Computed values

| compound | space group | method | peak electromechanical coupling k² of the shear thickness mode [%] | thin-film piezo coefficient e31f (max.) [C/m2] | maximum thin-film energy harvesting figure of merit [GPa] |
|---|---|---|---|---|---|
| weberite lead antimonate | Ima2, No. 46 | r2SCAN | 0.5 | 0.35 | 0.58 |
| Sr₂MgGe₂O₇ | P-42₁m, No. 113 | r2SCAN | 0.7 | 0.16 | 0.3 |
| cadmium selenide | P6₃mc, No. 186 | r2SCAN+rVV10 and r2SCAN | 2.4 | 0.29 | 1.0 |
| wurtzite GeSi | - | r2SCAN | 0.0 | 0.02 | 0 |
| BaTaNbS₆ | P3, No. 143 | r2SCAN+rVV10 and r2SCAN | 2.4 | 0.58 | 2.1 |
| stannite-type Cu₂FeGeSe₄ | - | r2SCAN and PBEsol+U | 0.3 | 0.13 | 0.1 |
| YBiO₃ | R3c, No. 161 | r2SCAN | 49.9 | 4.03 | 41.8 |
| GeVO₄ | I4₁md, No. 109 | r2SCAN+U and HSE06 | 1.5 | 0.94 | 2.6 |
| hexagonal lithium cadmium borate | - | r2SCAN | 6.6 | 0.72 | 7.8 |
| Ni₃FeSe₄ | P-43m, No. 215 | r2SCAN+U and HSE06 | 5.3 | 0.38 | 1.5 |
| Ag₂HgGeTe₃S | Cm, No. 8 | r2SCAN+rVV10 and r2SCAN | 17.4 | 0.84 | 4.8 |
| BaSrTeSe | R3m, No. 160 | r2SCAN+rVV10 and r2SCAN | 0.1 | 0.05 | 0.03 |
| ZnAlON | Pmc21 | r2SCAN | 4.1 | 1.05 | 11.5 |
| β-lithium gallate | - | r2SCAN | 11.4 | 0.82 | 9.6 |
| α-quartz GeO2 | P3121 | r2SCAN | 6.8 | 0.44 | 3.6 |
| HfTiS₆ | Pm, No. 6 | r2SCAN+rVV10 and r2SCAN | 0.2 | 0.05 | 0.05 |
| Mg₃Hg₂Se₅ | I-4m2, No. 119 | r2SCAN+rVV10 and r2SCAN | 4.2 | 0.34 | 1.1 |
| BaGeTeO₆ | P312, No. 149 | r2SCAN | 0.2 | 0.16 | 0.27 |
| chalcopyrite cadmium silicon arsenide | - | r2SCAN | 0.3 | 0.15 | 0.2 |
| NaNd₃GeS₇ | P6₃, No. 173 | r2SCAN | 9.5 | 0.98 | 5.4 |
| Cu₃TaTe₂Se₂ | Cmm2, No. 35 | r2SCAN+rVV10 and r2SCAN | 1.0 | 0.16 | 0.37 |
| 51R-silicon carbide | - | r2SCAN | 0.0 | 0.04 | 0.02 |
| bismuthyl nitrate | Aem2, No. 39 | r2SCAN+rVV10 and r2SCAN | 8.0 | 0.73 | 2.9 |
| SrNi₂V₂O₈ | I4₁cd, No. 110 | r2SCAN+U and HSE06 | 1.0 | 0.07 | 0.04 |